formula, symmetry, theory, magnetic moment [μB per atom]
magnesium osmium oxide MgOs2O6, Pnn2, DFT-HSE06, 0.67